{"formula": "Sn2InAu8", "sg": "C2/m", "case": "(100)-oriented surface, 22.1 Å film", "xc": "vdW-DF3-opt1", "work function φ [eV]": 4.69}